{"formula": "CH3N on the (111) surface of rhodium", "xc": "rev-vdW-DF2", "net atoms-in-molecules (AIM) charge of the adsorbate [e]": -0.40, "adsorption-induced work function change at a coverage of one adsorbate per 1.01 nm² [eV]": -0.55, "largest harmonic frequency of the adsorbed species [1/cm]": 2993}
{"formula": "surface-bound CH3NH on IrSi (011) in the b < a < c axis setting, Si-terminated", "xc": "rev-vdW-DF2", "net atoms-in-molecules (AIM) charge of the adsorbate [e]": -0.68, "adsorption-induced work function change at a coverage of one adsorbate per 1.57 nm² [eV]": -0.29, "largest harmonic frequency of the adsorbed species [1/cm]": 3456}
{"formula": "EtSH adsorbed on Si(100)-(2×1), with one OH and one H on each dimer, and every OH on the same side of the row", "case": "intact molecule, surface coverage 0.85 nm^-2", "xc": "r2SCAN+rVV10", "net QTAIM charge of the adsorbate [e]": 0.05, "E_vac(after adsorption) − E_vac(before adsorption) [eV]": -0.02}
{"formula": "Mo(OH)Cl4 on the (111) surface of molybdenum", "xc": "rev-vdW-DF2", "remark": "some starts fell apart, so it may be short-lived", "net atoms-in-molecules (AIM) charge of the adsorbate [e]": -1.83, "adsorption-induced work function change at a coverage of one adsorbate per 1.2 nm² [eV]": 0.57, "largest harmonic frequency of the adsorbed species [1/cm]": 3595}
{"formula": "OCHC(O)O on the (111) surface of copper", "xc": "rev-vdW-DF2", "net atoms-in-molecules (AIM) charge of the adsorbate [e]": -0.66, "adsorption-induced work function change at a coverage of one adsorbate per 0.9 nm² [eV]": 0.43, "largest harmonic frequency of the adsorbed species [1/cm]": 2839}
{"formula": "CHCHCH(O)CHCCC on the (10-11) surface of ruthenium", "xc": "rev-vdW-DF2", "net atoms-in-molecules (AIM) charge of the adsorbate [e]": -1.92, "adsorption-induced work function change at a coverage of one adsorbate per 0.93 nm² [eV]": -0.65, "largest harmonic frequency of the adsorbed species [1/cm]": 3007}
{"formula": "ZrCp(NMe2)3 adsorbed on bare rutile SnO2(110)", "case": "intact molecule, surface coverage 0.78 nm^-2", "xc": "r2SCAN+rVV10", "remark": "partly dissociated, with a bond stretched by over 18%", "net QTAIM charge of the adsorbate [e]": 0.65, "E_vac(after adsorption) − E_vac(before adsorption) [eV]": -1.84}
{"formula": "SiHCl* on Si-terminated t-WSi2(112)", "xc": "rev-vdW-DF2", "net atoms-in-molecules (AIM) charge of the adsorbate [e]": 0.02, "adsorption-induced work function change at a coverage of one adsorbate per 1.24 nm² [eV]": 0.18, "largest harmonic frequency of the adsorbed species [1/cm]": 2113}
{"formula": "CH3CH2CH2CH2 adsorbed on Al/Sc-terminated Al3Sc(111)", "xc": "rev-vdW-DF2", "net atoms-in-molecules (AIM) charge of the adsorbate [e]": -0.75, "adsorption-induced work function change at a coverage of one adsorbate per 1.16 nm² [eV]": -0.54, "largest harmonic frequency of the adsorbed species [1/cm]": 3016}
{"formula": "Mo(NMe2)4 adsorbed on amorphous SiO2 with 2.1 OSiMe3 and 2.1 OH per nm²", "case": "intact molecule, surface coverage 0.69 nm^-2", "xc": "r2SCAN+rVV10", "remark": "one small patch, and a learned potential made the glass; the surface is metastable, as it has a lower form", "net QTAIM charge of the adsorbate [e]": 0.02, "E_vac(after adsorption) − E_vac(before adsorption) [eV]": 0.03}
{"formula": "CH3CHCH on the (110) surface of tungsten", "xc": "rev-vdW-DF2", "remark": "some starts fell apart, so it may be short-lived", "net atoms-in-molecules (AIM) charge of the adsorbate [e]": -1.04, "adsorption-induced work function change at a coverage of one adsorbate per 1.14 nm² [eV]": -0.43, "largest harmonic frequency of the adsorbed species [1/cm]": 3012}
{"formula": "SiH2 on a clean germanium (100) surface, p(2×2) reconstruction with asymmetric (buckled) dimers", "case": "intact molecule, surface coverage 0.78 nm^-2", "xc": "r2SCAN+rVV10", "net QTAIM charge of the adsorbate [e]": 0.30, "E_vac(after adsorption) − E_vac(before adsorption) [eV]": -0.12}
{"formula": "AlMe2(OiPr) adsorbed on bare Ir(111)", "case": "intact molecule, surface coverage 0.98 nm^-2", "xc": "r2SCAN+rVV10", "remark": "partly dissociated, with a bond stretched by over 18%", "net QTAIM charge of the adsorbate [e]": 0.65, "adsorbate-induced work-function shift, Δφ [eV]": -1.07}
{"formula": "CHNH adsorbed on Ni/Si-terminated NiSi(010) (axes b < a < c)", "xc": "rev-vdW-DF2", "net atoms-in-molecules (AIM) charge of the adsorbate [e]": -1.31, "adsorption-induced work function change at a coverage of one adsorbate per 1.16 nm² [eV]": -0.47, "largest harmonic frequency of the adsorbed species [1/cm]": 3410}
{"formula": "NH2 on H-terminated Si0.5Ge0.5(100)-(2×1), with one H per dimer atom", "case": "intact molecule, surface coverage 0.82 nm^-2", "xc": "r2SCAN+rVV10", "remark": "one random arrangement of the alloy; a bond of the surface opens", "net QTAIM charge of the adsorbate [e]": -0.80, "E_vac(after adsorption) − E_vac(before adsorption) [eV]": -0.17, "adsorbate magnetic moment, Hirshfeld spin analysis, magnitude [Bohr magnetons]": 0.07}
{"formula": "SiMe3(NMe2) adsorbed on β-Si3N4(0001) with 6.0 NH2 and 6.0 NH per nm²", "case": "intact molecule, surface coverage 0.67 nm^-2", "xc": "r2SCAN+rVV10", "net QTAIM charge of the adsorbate [e]": 0.01, "E_vac(after adsorption) − E_vac(before adsorption) [eV]": -0.08}
{"formula": "CH on a tetragonal MoSi2(110) surface terminated by both Mo and Si atoms", "xc": "rev-vdW-DF2", "net atoms-in-molecules (AIM) charge of the adsorbate [e]": -1.76, "adsorption-induced work function change at a coverage of one adsorbate per 1.25 nm² [eV]": -0.06, "largest harmonic frequency of the adsorbed species [1/cm]": 3021}
{"formula": "SiHBr/TiSi(210) adsorption system (Si-terminated surface, crystal axes chosen so that b < c < a)", "xc": "rev-vdW-DF2", "net atoms-in-molecules (AIM) charge of the adsorbate [e]": -0.63, "adsorption-induced work function change at a coverage of one adsorbate per 0.97 nm² [eV]": 0.16, "largest harmonic frequency of the adsorbed species [1/cm]": 1639}
{"formula": "EtOH adsorbed on bare GaAs(110)", "case": "coverage 0.74 per nm², intact", "xc": "r2SCAN+rVV10", "net QTAIM charge of the adsorbate [e]": 0.01, "E_vac(after adsorption) − E_vac(before adsorption) [eV]": -0.62}
{"formula": "HCO on Hf/N-terminated HfN(100)", "xc": "rev-vdW-DF2", "remark": "the program warned about an electronic state", "net atoms-in-molecules (AIM) charge of the adsorbate [e]": -0.94, "adsorption-induced work function change at a coverage of one adsorbate per 1.03 nm² [eV]": 0.37, "largest harmonic frequency of the adsorbed species [1/cm]": 2779}
{"formula": "(benzene)(1,3-cyclohexadiene)ruthenium adsorbed on amorphous HfO2 with 6.7 OH per nm²", "case": "intact molecule, surface coverage 0.84 nm^-2", "xc": "r2SCAN+rVV10", "remark": "one small patch, and a learned potential made the glass", "net QTAIM charge of the adsorbate [e]": 0.00, "E_vac(after adsorption) − E_vac(before adsorption) [eV]": -0.08}
{"formula": "SnCl4 adsorbed on hydroxylated anatase TiO2(001), with 4.7 terminal OH per nm²", "case": "coverage 0.78 per nm², intact", "xc": "r2SCAN+rVV10", "remark": "the real surface's reconstruction is left out", "net QTAIM charge of the adsorbate [e]": -0.05, "E_vac(after adsorption) − E_vac(before adsorption) [eV]": 0.72}
{"formula": "NH2 on O-capped TiN(111), one full O layer on the next layer's N sites", "case": "intact molecule, surface coverage 1.08 nm^-2", "xc": "r2SCAN+rVV10", "remark": "an idealized termination; a bond of the surface opens", "net QTAIM charge of the adsorbate [e]": -0.44, "adsorbate-induced work-function shift, Δφ [eV]": -1.07, "adsorbate magnetic moment, Hirshfeld spin analysis, magnitude [Bohr magnetons]": 0.00}
{"formula": "HNMe2 adsorbed on bare α-MoO3(010)", "case": "intact molecule, surface coverage 0.77 nm^-2", "xc": "r2SCAN+rVV10", "remark": "the gap nearly closes, so it's sensitive to the cell and method", "net QTAIM charge of the adsorbate [e]": 0.35, "E_vac(after adsorption) − E_vac(before adsorption) [eV]": -0.83, "adsorbate magnetic moment, Hirshfeld spin analysis, magnitude [Bohr magnetons]": 0.33}